When Cs2Au2I5Cl [No. 107] is calculated with DFT (PBEsol), the hole conductivity effective mass (directional harmonic mean) is 0.155 m_e, the maximum phonon frequency at Γ (simulation cell) is 294.3 cm^-1 and the mixing energy relative to CsAuCl3 and CsAuI3 in the I4/mmm structure is 1.834 meV per atom.
When scandium aluminate [No. 12] is calculated with DFT (PBE) (remark: doubtful), the hole conductivity effective mass (directional harmonic mean) is 2.307 m_e.
We ran DFT (PBEsol) on Sc4InGa3N8 [No. 10] (remark: doubtful) and found that its hole conductivity effective mass (directional harmonic mean) is 0.287 m_e.
When HgZn7SeS7 [No. 6] is calculated with DFT (PBE), the hole conductivity effective mass (directional harmonic mean) is 0.401 m_e and the mixing energy relative to HgZn7S8 and HgZn7Se8 in the Pm structure is 3.965 meV per atom.
We ran PBE+D3(BJ) on a 2D slab of ordered Sb2S1.5Te1.5 [No. 12] (number of layers: 2) (remark: doubtful) and found that its hole conductivity effective mass (directional harmonic mean) is 0.274 m_e.
We ran PBE+D3(BJ) on Hf2ZrS4TeSe [No. 8] and found that its hole conductivity effective mass (directional harmonic mean) is 0.423 m_e, its modulus of rigidity (Hill average) is 24.11 GPa, its E_VRH is 58.16 GPa, its maximum phonon frequency at Γ (simulation cell) is 310.4 cm^-1, its mixing energy relative to Hf2ZrS4Se2 and Hf2ZrS4Te2 in the C2/m structure is 2.955 meV per atom and its Poisson's ratio (Voigt–Reuss–Hill average) is 0.206.
We ran DFT-LDA on HfZrW2O10 [No. 1] (remark: doubtful) and found that its hole conductivity effective mass (directional harmonic mean) is 2.607 m_e.
When ordered In0.6Al0.4P [No. 44] is calculated with DFT (PBE), the hole conductivity effective mass (directional harmonic mean) is 0.421 m_e.
When a 2D slab of ZrAsBr [No. 156] (number of layers: 3) is calculated with DFT-LDA (remark: doubtful), the hole conductivity effective mass (directional harmonic mean) is 0.831 m_e.
When a 2D slab of ZrSnS4 [No. 10] (number of layers: 2) is calculated with PBE+D3(BJ) (remark: doubtful: the gap is so narrow that the bands may be inverted), the hole conductivity effective mass (directional harmonic mean) is 0.334 m_e.
When Al5InP5As [No. 146] is calculated with PBE+D3(BJ), the hole conductivity effective mass (directional harmonic mean) is 0.419 m_e.
We ran DFT (PBEsol) on InGaSc2O6 [No. 146] (remark: doubtful) and found that its hole conductivity effective mass (directional harmonic mean) is 1.767 m_e.
We ran vdW-DF-C09 on Ge3SnSi2N8 [Pm] (remark: doubtful) and found that its hole conductivity effective mass (directional harmonic mean) is 5.774 m_e.
We ran DFT (PBE) on AuGaGeTe4 [No. 82] (remark: doubtful: the gap is so narrow that the bands may be inverted) and found that its hole conductivity effective mass (directional harmonic mean) is 0.070 m_e.
We ran DFT (PBEsol) on InAlO3 [No. 155] (remark: doubtful) and found that its hole conductivity effective mass (directional harmonic mean) is 1.814 m_e.
When TlBiSeTe [No. 160] is calculated with GLLB-SC, the hole conductivity effective mass (directional harmonic mean) is 0.117 m_e.
When YLuO3 [No. 156] is calculated with r2SCAN meta-GGA, the hole conductivity effective mass (directional harmonic mean) is 0.940 m_e.
We ran revPBE+D3 on BiSbSeTe2 [No. 160] (remark: doubtful: the gap is so narrow that the bands may be inverted) and found that its hole conductivity effective mass (directional harmonic mean) is 0.067 m_e.
When a 2D slab of lead(II) iodide [No. 64] (number of layers: 2) is calculated with rev-vdW-DF2 (remark: doubtful), the hole conductivity effective mass (directional harmonic mean) is 1.082 m_e.
When MgSn2Br6 [P-31m] is calculated with DFT (PBE), the hole conductivity effective mass (directional harmonic mean) is 0.518 m_e.
When KRbSn2O3 [R-3m] is calculated with DFT (PBE), the hole conductivity effective mass (directional harmonic mean) is 0.170 m_e.
We ran DFT (PBEsol) on Ag10SbPS8 [Cm] (remark: doubtful) and found that its hole conductivity effective mass (directional harmonic mean) is 1.086 m_e.
When Cd2TiSnO6 [No. 146] is calculated with DFT-LDA, the hole conductivity effective mass (directional harmonic mean) is 1.219 m_e and the mixing energy relative to CdSnO3 and CdTiO3 in the R-3 structure is 27.60 meV per atom.
When Pb2SeSO6 [No. 6] is calculated with DFT (PBEsol), the hole conductivity effective mass (directional harmonic mean) is 1.891 m_e, the modulus of rigidity (Hill average) is 20.07 GPa, the E_VRH is 53.71 GPa, the maximum phonon frequency at Γ (simulation cell) is 897.6 cm^-1, the Poisson's ratio (Voigt–Reuss–Hill average) is 0.338 and the isotropic aggregate V_P is 3.458 km s⁻¹.
When HfZrSO3 [No. 38] is calculated with DFT (PBE), the hole conductivity effective mass (directional harmonic mean) is 0.908 m_e.
We ran DFT (PBE) on NaLiTaNbO6 [No. 146] and found that its hole conductivity effective mass (directional harmonic mean) is 2.961 m_e and its mixing energy relative to NaLiNb2O6 and NaLiTa2O6 in the R3 structure is 2.526 meV per atom.
When Sn2GeSiO8 [No. 12] is calculated with DFT (PBE), the hole conductivity effective mass (directional harmonic mean) is 1.442 m_e.
We ran DFT (PBEsol) on β-Li2SO4 [P21/c] (remark: doubtful) and found that its hole conductivity effective mass (directional harmonic mean) is 6.416 m_e.
We ran DFT (PBEsol) on CsK3Pd2Cl8 [No. 69] (remark: doubtful) and found that its hole conductivity effective mass (directional harmonic mean) is 3.801 m_e.
We ran r2SCAN meta-GGA on HfZrTiGeO8 [No. 3] (remark: doubtful) and found that its hole conductivity effective mass (directional harmonic mean) is 2.253 m_e.
When WMoO6 [Cmm2] is calculated with LAK (remark: doubtful), the hole conductivity effective mass (directional harmonic mean) is 1.776 m_e.
We ran r2SCAN meta-GGA on Y2GeSiO7 [No. 8] (remark: doubtful) and found that its hole conductivity effective mass (directional harmonic mean) is 2.814 m_e.